The etch step *RhCl2 + *Cl → RhCl3(g) (the Rh is an adatom, and takes Cl from the terrace) on (111) surface of rhodium carrying 6.0 Cl per nm² on the terrace (0.99 nm² slab cell) was studied in r²SCAN+rVV10 (remark: its electronic state is in doubt; r2SCAN+rVV10's magnetism here may be an artefact), where its Rh-Cl distance at the transition state (a bond that the reaction forms) equals 3.20 Å, its Rh-Cl distance at the transition state (a bond that the reaction breaks, shorter of two) equals 2.28 Å, its Rh-Cl distance at the transition state (a bond that the reaction breaks, longer of two) equals 3.58 Å and its lower bound on the transition state's imaginary frequency equals 42 cm-1.